Computed values

H$_{4}$MnO$_{2}$BrCl (Cm), uniaxial [010] strain of +1.5% by DFT-PBE => longest O bond length in the first coordination shell 0.996 Å
MoW$_{2}$S$_{6}$O$_{3}$ (Cmmm) by DFT-PBEsol => longest O bond length in the first coordination shell 1.885 Å
TiSi$_{2}$O$_{6}$ (C2), under an applied pressure of 7.5 GPa by DFT-PBE => longest O bond length in the first coordination shell 1.809 Å, dilatation ΔV/V -19.73 %
sodium orthostannate (P-1), uniaxial [001] strain of +1% by DFT-PBE => longest O bond length in the first coordination shell 2.009 Å, average lateral strain -0.295 %
calcium carbonate (Pnma) by DFT-r2SCAN => longest O bond length in the first coordination shell 1.295 Å
inverse spinel magnesium orthostannate (Imma) by DFT-PBE => longest O bond length in the first coordination shell 2.141 Å
Ru$_{2}$LaKO$_{6}$ (Amm2), +4.5% (001) biaxial strain by DFT-PBEsol => longest O bond length in the first coordination shell 2.095 Å, (001) out-of-plane strain -4.367 %
ordered W$_{0.75}$Mo$_{0.25}$O$_{3}$ (Pmm2), -0.75% (100) biaxial strain by DFT-PBEsol => longest O bond length in the first coordination shell 1.899 Å, (100) out-of-plane strain 0.643 %
WTiO4 (Cmmm) by DFT-PBEsol => longest O bond length in the first coordination shell 2.019 Å
MgZnO2 (Cm), +4.5% uniaxial strain along [010] by DFT-PBE => longest O bond length in the first coordination shell 2.030 Å, average lateral strain -1.669 %
SnSiO4 (F222), -2% biaxial strain in the (001) plane by DFT-PBE => longest O bond length in the first coordination shell 1.970 Å, (001) out-of-plane strain 2.791 %
PbSrSiGeO$_{6}$ (Pmmm), +1.5% (001) biaxial strain by DFT-PBEsol => longest O bond length in the first coordination shell 1.938 Å, (001) out-of-plane strain -0.674 %